Computed values

With PBEsol ΔSCF on r2SCAN geometries, we obtain for zinc substituting for titanium in anatase TiO2 (I41/amd) (charge 0, atom: Ti with 6 O at 1.78 to 2.04 Å, 3.2 Å from the defect) (remark: such values missed their lab check, which had only other elements; metastable, as the same atoms form a lower defect) a ΔBE(Ti 2p) vs. defect-free bulk of -0.33 eV. With HSE06 ΔSCF on r2SCAN geometries, we obtain for Sr on Hf's site next to Ti on Hf's site in monoclinic HfO2 (P21/c) (charge -2, atom: Ti with 6 O at 1.77 to 2.19 Å, part of the defect) (remark: such values missed their lab check, which had only other elements) a Ti 2p core-level binding energy shift relative to substitutional Ti on the Hf site in charge state 0 of -0.65 eV. With r2SCAN ΔSCF, we obtain for a Ti atom (bonded to 1 C at 2.23 Å, 1 N at 2.23 Å, 3 Al at 2.68 to 2.94 Å and 1 Hf at 3.20 Å; bonded to the added N; in the electrode's outer plane) at N on O's site (1.7 Å into the monoclinic HfO2(001) from the electrode's outer plane) in a stack of monoclinic HfO2(001) between Ti3AlC(001) electrodes (remark: atoms' shifts narrowly missed their lab check; one small model of the interface; atoms move off their sites; the stack's own moments are left out) a XPS binding-energy shift of Ti 2p from the same atom's defect-free value of -0.10 eV. Calculations on germanium substituting for silicon adjacent to titanium substituting for silicon in 4H-SiC (P63mc) (4H polytype, charge 0, on the Si site with 4 C at 1.89 to 1.90 Å and the Si site with 4 C at 1.88 to 1.89 Å, atom: Ti with 4 C at 2.00 to 2.01 Å, part of the defect) with PBEsol ΔSCF on r2SCAN geometries (remark: such values missed their lab check, which had only other elements) yield a Ti 2p core-level binding energy shift relative to substitutional Ti on the Si site in charge state 0 of -0.04 eV.